{"compound": "TaWVC₃", "space_group": "P3m1, no. 156", "method": "DFT (PBEsol)", "calculated band gap [eV]": 0.00}
{"compound": "AlNi₂Ti₂(100) surface", "space_group": "P4/mbm, no. 127", "system": "6.7 Å thick film", "method": "DFT (PBEsol)", "calculated band gap [eV]": 0.00}
{"compound": "AuPt₄(100) surface", "space_group": "I4/m, no. 87", "system": "9.4 Å thick film", "method": "EAM (force field)", "specific surface energy [J/m²]": 1.36}
{"compound": "CeNiAlSi3", "space_group": "Cmcm", "method": "r2SCAN meta-GGA", "volume [A^3/atom]": 16.5}